Computed values

With transition-state theory on rev-vdW-DF2//r2SCAN+rVV10, we obtain for the reaction SiCl4 → SiCl3* + Cl* on clean Si0.5Ge0.5(100)-p(2×2) with buckled dimers (surface cell area 1.22 nm², p = 10 Pa) (remark: this method missed its lab check on sticking probabilities; a by-product's leaving isn't counted; a lower path may exist; one random arrangement of the alloy; the saddle covers only part of the step; with estimated vibrations) a lg(r_net / s⁻¹) per site, competing pathways excluded, T = 150 °C of -0.2, a lg(r_net / s⁻¹) per site, competing pathways excluded, T = 250 °C of 0.0, a lg(r_net / s⁻¹) per site, competing pathways excluded, T = 350 °C of 0.2 and a lg(r_net / s⁻¹) per site, competing pathways excluded, T = 450 °C of -0.3.
With transition-state theory on ωB97M-V//r2SCAN+rVV10, we obtain for the reaction [C4H9O3P]H* + MoO2Cl2 → [C4H9O3P]MoO2Cl* + HCl at a full inhibitor layer of butylphosphonic acid (bound by BuPO3H2 + OH* → PC4H10O3* + H2O; 3.4 per nm²) on amorphous SiO2 surface bearing 4.1 OH groups per nm² (surface cell area 1.45 nm², p = 10 Pa) (remark: not checked against measurements; a chelated product may be lower; one patch of a glass that a learned potential made; the slab has a lower form; with estimated vibrations) a lg(r_net / s⁻¹) per site, competing pathways excluded, T = 250 °C of 3.8, a lg(r_net / s⁻¹) per site, competing pathways excluded, T = 400 °C of 3.0 and a lg(r_net / s⁻¹) per site, competing pathways excluded, T = 550 °C of 2.4.
Calculations on the reaction IMe → C5H7N2* + H* (by C-H scission, with the H going to the surface's N; IMe = 1,3-dimethylimidazol-2-ylidene) on bare TiN(100) slab (surface cell area 1.16 nm², p = 10 Pa) with transition-state theory on rev-vdW-DF2//r2SCAN+rVV10 (remark: this method missed its lab check on sticking probabilities; the product can fall back, so it assumes a further step that takes 1 s; with estimated vibrations) yield a lg(r_net / s⁻¹) per site, competing pathways excluded, T = 150 °C of -10.8, a lg(r_net / s⁻¹) per site, competing pathways excluded, T = 250 °C of -10.0, a lg(r_net / s⁻¹) per site, competing pathways excluded, T = 350 °C of -10.8 and a lg(r_net / s⁻¹) per site, competing pathways excluded, T = 450 °C of -11.4.
Calculations on the reaction O-H* + Mo(NtBu)2(NMe2)2 → O-Mo(NtBu)2(NMe2)* + HNMe2 (Mo(NtBu)2(NMe2)2 = bis(tert-butylimido)bis(dimethylamido)molybdenum) at a full inhibitor layer of ethanol (bound by EtOH + OH* → C2H5O* + H2O; 5.4 per nm²), less one molecule per cell, on amorphous Al2O3 surface bearing 7.2 OH groups per nm² (surface cell area 1.11 nm², p = 10 Pa) with transition-state theory on optB88-vdW//r2SCAN+rVV10 (remark: not checked against measurements; crowded by its periodic images; from a constrained structure, not a true saddle; one patch of a glass that a learned potential made; the slab has a lower form; the top may be a constrained point on the way into the layer; with estimated vibrations) yield a lg(r_net / s⁻¹) per site, competing pathways excluded, T = 150 °C of -18.4, a lg(r_net / s⁻¹) per site, competing pathways excluded, T = 250 °C of -16.3 and a lg(r_net / s⁻¹) per site, competing pathways excluded, T = 350 °C of -14.9.